NbSe2 (#194), Mn_Nb center (site 2 of 2), 1 in every 12 substituted by r2SCAN+rVV10 → electronic density of states near the Fermi level (within about 0.4 eV) 0.496 states/eV per atom, spin polarization around the Fermi energy -11.98 %, net spin magnetization integrated over the cell 0.789 Bohr magnetons, largest on-site spin moment 2.720 Bohr magnetons
SrScPd2Al (#119), Sn_Al center, 1 in every 5 substituted by MVS → electronic density of states near the Fermi level (within about 0.4 eV) 0.680 states/eV per atom
Y4O (#221), Cl_O center, 1 in every 8 substituted by vdW-DF → electronic density of states near the Fermi level (within about 0.4 eV) 1.189 states/eV per atom
Nb3Te4 (P63/m), In substituting for Nb, 1 in 18 by TM → electronic density of states near the Fermi level (within about 0.4 eV) 0.445 states/eV per atom
HfTiZn2 (Fm-3m), Hg substituting for Zn, 1 in 16 by DFT-HSE06 → electronic density of states near the Fermi level (within about 0.4 eV) 0.375 states/eV per atom
Cu4GaGe (C2/m), neutral Ga vacancy, 24-atom cell by HISS → electronic density of states near the Fermi level (within about 0.4 eV) 0.219 states/eV per atom
Ti3Sn (#139), vanadium-on-Ti substitution (site 1 of 2), 1 in every 27 substituted by DFT-PBEsol → electronic density of states near the Fermi level (within about 0.4 eV) 1.244 states/eV per atom, spin polarization around the Fermi energy 2.12 %, net spin magnetization integrated over the cell 2.085 Bohr magnetons, largest on-site spin moment 1.361 Bohr magnetons
YCuZnAl2 (I4mm), neutral Al-on-Y antisite, 25-atom cell by DFT-r2SCAN (remark: doubtful: the average over energy may be far from the value at the Fermi level itself, and can even change the other way) → electronic density of states near the Fermi level (within about 0.4 eV) 0.335 states/eV per atom